Computed values

AlScY2O6 (space group P-6m2, no. 187), pressure: 3 GPa / GW (G₀W₀@PBE) / calculated direct gap Eg,dir 5.498 eV